Relaxed structures from a DFT study of the reaction Co(CH3N(CH2)CH2CH2N(CH3)CH3)* → Co* + CH3N(CH2)CH2CH2N(CH3)CH3* on Al/Co-terminated CoAl(110) precovered with 4.4 AlCl per nm²

They can include metastable forms and reference structures, such as a clean host or a free molecule. Learned potentials proposed many of the starting structures, and made any amorphous part.

A slab (Al36Cl4Co32), relaxed in rev-vdW-DF2 with the first 32 atoms held:
72
Lattice="9.8332 0 0 -3.2777 9.2708 0 0 0 27.5" pbc="T T F"
Al 0 0 6
Co 2.458 0 6
Al 4.917 0 6
Co 7.375 0 6
Co -0.819 2.318 6
Al 1.639 2.318 6
Co 4.097 2.318 6
Al 6.555 2.318 6
Al -1.639 4.635 6
Co 0.819 4.635 6
Al 3.278 4.635 6
Co 5.736 4.635 6
Co -2.458 6.953 6
Al 0 6.953 6
Co 2.458 6.953 6
Al 4.917 6.953 6
Co 0.819 1.159 8.007
Al 3.278 1.159 8.007
Co 5.736 1.159 8.007
Al 8.194 1.159 8.007
Al 0 3.477 8.007
Co 2.458 3.477 8.007
Al 4.917 3.477 8.007
Co 7.375 3.477 8.007
Co -0.819 5.794 8.007
Al 1.639 5.794 8.007
Co 4.097 5.794 8.007
Al 6.555 5.794 8.007
Al -1.639 8.112 8.007
Co 0.819 8.112 8.007
Al 3.278 8.112 8.007
Co 5.736 8.112 8.007
Al 0.003 0.006 10.012
Co 7.358 0.008 10.014
Al 1.626 2.327 9.999
Co 4.113 2.306 10.015
Al 6.545 2.306 10.019
Co 8.999 2.32 9.998
Al -1.631 4.63 10.005
Co 0.812 4.649 9.998
Al 3.273 4.631 10.013
Co 5.74 4.628 9.999
Al 4.926 6.946 10.002
Co -2.45 6.952 9.999
Al 0.008 6.967 10.019
Co 2.445 6.966 10.014
Co -0.803 9.26 10.015
Al 4.907 0.007 10.054
Co 0.818 1.2 11.929
Co 7.364 3.43 11.944
Co 2.419 3.465 11.929
Co -0.779 5.82 11.944
Co 4.13 5.828 11.968
Al 3.269 8.118 12.015
Co 5.716 8.07 11.966
Al 8.252 1.106 12.088
Al 3.218 1.201 12.068
Al 4.854 3.541 12.087
Al 6.635 5.738 12.082
Al 1.708 5.757 12.089
Al -1.721 8.149 12.086
Co 5.731 1.193 12.153
Al -0.031 3.498 12.179
Co 0.786 8.106 12.153
Al 6.708 2.541 13.931
Al -0.16 6.734 13.931
Al 4.928 6.948 13.869
Al 4.87 0.033 13.993
Cl 6.985 2.937 15.969
Cl -0.441 6.339 15.969
Cl 4.822 7.031 15.961
Cl 4.732 0.129 16.083
